Computed values

## Cu self-diffusion along the coincidence interface of Cu(111) with O-terminated α-quartz SiO2(0001), matched at 4:1 surface cells, rotated by 0°, SiO2 strained by 2.8% and 2.8%
DFT-PBEsol results
remark: the same calculation in r2SCAN missed its lab check; an idealized interface; may depend on the cell's width
migration barrier of the Cu self-interstitial (along [-101]): 0.42 eV
migration barrier of the Cu self-interstitial (along [1-21]): 0.42 eV

## amorphous MoO3 with 4.1 OH per nm² (a model of molybdenum's native oxide), MoCl5 adsorbed on a full inhibitor layer of ethanol (bound by EtOH + OH* → C2H5O* + H2O; 3.4 per nm²), less one molecule per cell,, 1.46 nm² cell, gas at 10 Pa
transition-state theory on rev-vdW-DF2//r²SCAN+rVV10 results
remark: not checked against measurements; one patch of a glass that a learned potential made; with estimated vibrations
log10 of the equilibrium fractional coverage by the intact molecule, ignoring reactions (400 °C): -4.9

## a parallel bilayer of PtSe2 in AbC BcA stacking, sites lettered from the bottom, anions in capitals
r²SCAN+rVV10 results
remark: not checked against measurements
energy relative to AbC AbC stacking: 18.03 meV per unit cell

## gas-phase dissociative electron attachment e⁻ + 2-C4F8 → CF3CFCFCF2 + F⁻, parent molecule: (E)-octafluoro-2-butene
PBE0-D3(BJ)//ωB97X-D3(BJ) results
remark: not checked against measurements
thermochemical threshold energy at 0 K: 1.40 eV

## amorphous SiO$_{2}$ surface with an OH density of 4.1 nm⁻², reaction O-H* + (O)2Hf(NEtMe)2* → (O)3Hf(NEtMe)* + HNEtMe (later ligand exchange; following O-H* + Hf(NEtMe)4 → O-Hf(NEtMe)3* + HNEtMe and then O-H* + O-Hf(NEtMe)3* → (O)2Hf(NEtMe)2* + HNEtMe; the grafted Hf is bonded to two O of the surface), 1.45 nm² surface cell
ωB97M-V//r²SCAN+rVV10 results
remark: not checked against measurements; one patch of a glass that a learned potential made
reaction energy (to the separated products, at the best site found): 0.11 eV

## the aqueous cleavage of the Si-Br bond of Si(SiH3)3-Br (a cluster model of silicon after a halogen's etch) by F⁻, 3 further explicit waters, etchant at 1 mol/L, associative path
r²SCAN-D4/SMD//B3LYP-D4 results
remark: this method missed its lab check; no saddle was found, so a constrained structure stands in for it
Gibbs energy of the second transition state relative to the separated reactants (Si-Br breaks, 25 °C): 11.1 kJ/mol

## polar Pca2₁ orthorhombic ZrO$_{2}$, in-plane cell vectors of the polar phase's (001) plane scaled by +3% biaxial strain, own orientation of lowest energy
DFT (LDA) results
remark: not checked against measurements
energy relative to the polar Pca21 film: -17.7 meV per formula unit

## the gas-phase protolysis SiHCl3 + HCOOH → SiCl3OCHO + H2
ωB97M-V//ωB97X-D3(BJ) results
remark: this method missed its lab check on activation energies
activation enthalpy at 298 K (from separated reactants, singlet path): 97.3 kJ/mol

## neutral He atom interacting with a neutral Rh atom in vacuum, lowest unrestricted SCF solution located
scalar-relativistic ωB97M-V results
remark: unlike r2SCAN's
net number of unpaired spins (2 Å apart): 1
net number of unpaired spins (2.2 Å apart): 1
net number of unpaired spins (2.4 Å apart): 1
net number of unpaired spins (2.6 Å apart): 1
net number of unpaired spins (2.8 Å apart): 1

## the gas-phase dissociative electron attachment e⁻ + GaOI → GaO⁻ + I
B2GP-PLYP-D3(BJ)//ωB97X-D3(BJ) results
remark: not checked against measurements
thermochemical threshold energy at 0 K: 0.08 eV

## reaction Ir(acac)3* → Ir(CH3C(O)CC(CH3)O)(acac)2* + H* on Ir(111) precovered with 15.5 Si per nm², 1.61 nm² cell, acac: acetylacetonate
rev-vdW-DF2 results
remark: this method puts whole depositions too far uphill; an adsorbed state may be short-lived
reaction energy (each species adsorbed separately): -1.67 eV

## non-crystalline In-Ga oxide of metal composition In:Ga = 1:1, Ga atom (bonded to 4 O; 3.24 Å from the defect) at interstitial H (charge -1; as a hydroxyl; nearest metals In at 2.4 Å, Ga at 2.5 Å, In at 2.5 Å, In at 2.7 Å and Ga at 3.0 Å)
LAK on r²SCAN geometries results
remark: such values missed their lab check; a learned potential made the glass; metals trap two of the electrons, and in HSE06 such forms are almost never as stable as charge +1; includes a lasting rearrangement of the glass
quadrupole coupling C_Q of ⁷¹Ga: -6.9 MHz

## monoclinic HfO2 (P21/c), Au on Hf's site, charge 0, spin 1/2, about C1 symmetry, nucleus: O with 3 Hf at 2.06 to 2.16 Å and 1 O at 2.36 Å, 2.36 Å from the atom with the most spin
DFT-HSE06 results
remark: this charge is never the stable one
isotropic ¹⁷O hyperfine coupling a: -35.6 MHz
axial ¹⁷O hyperfine coupling b (A∥ = a + 2b): -30.0 MHz
quadrupole coupling eQVzz/h of ¹⁷O: -2.31 MHz
field-gradient asymmetry η: 0.46
net spin on the atom (in its Voronoi cell): 0.177 electrons
net s spin on the atom (in its PAW sphere): 0.006 electrons

## surface reaction cyclo[C(CH$_{2}$CH$_{3}$)CH$_{2}$CH$_{2}$CHCHCH](ads) → cyclo[C(CH$_{2}$CH$_{3}$)CH$_{2}$CHCHCHCH](ads) + H(ads) on Mo(321)
harmonic transition-state theory on r²SCAN+rVV10//rev-vdW-DF2 results
remark: the same calculation in rev-vdW-DF2 missed its lab check on barriers
log10 of the forward rate constant in s⁻¹ (200 °C): 9.4
log10 of the forward rate constant in s⁻¹ (300 °C): 10.1
log10 of the forward rate constant in s⁻¹ (400 °C): 10.6
log10 of the backward rate constant in s⁻¹ (300 °C, per site at unit coverages): 3.3
log10 of the reaction probability per collision from the gas (300 °C): 0.0

## amorphous InGaZnO_x (In/Ga/Zn molar ratio 1/1/2), O atom (bonded to 1 In, 1 Ga and 1 Zn; 2.94 Å from the defect) at interstitial H (charge -1; as H on metal; nearest metals Zn at 1.7 Å, In at 1.9 Å, Zn at 2.7 Å, Ga at 2.9 Å and Zn at 3.4 Å)
DFT-r2SCAN results
remark: not checked against measurements; a learned potential made the glass; usually not the lowest form at this charge; includes a lasting rearrangement of the glass; without the cell's charged background, about 0.2 eV higher per unit of positive charge; with the core hole its sign may differ
initial-state O 1s binding-energy shift (relative to its element's mean in the defect-free film): -0.28 eV
initial-state O 1s binding-energy shift (relative to the same atom without the defect): 0.14 eV

## wurtzite AlN with 8.33% Lu on the cation sublattice, (0001)-oriented film at +3% biaxial strain, single Al$_{44}$Lu$_{4}$N$_{48}$ special quasirandom structure, lowest unconstrained polarization-switching path found for 48 formula units
DFT-r2SCAN results
remark: not checked against measurements
switching barrier: 63.9 meV per formula unit